Computed values

4H-germanium (P63/mmc, No. 194), [1-100], [0001] shear strain component = +3.38%; DFT-LDA (remark: doubtful: so small a gap may close between the k-points); calculated E_gap 0.02 eV
zinc metatitanate (Pna21, No. 33), biaxially strained by -1.5% in the (001) plane; DFT (PBE); calculated E_gap 2.82 eV; vs expt.: unstrained ZnTiO3 (R-3): band gap 3.1 eV